DFT results

formula & symmetry & theory & Δn (long-wavelength limit) & optical birefringence at 589 nm \\
\hline
K2NiI2Br2 & Fmmm, #69 & r²SCAN+U+rVV10 shifted to the HSE06 gap & 0.222 & 0.300 \\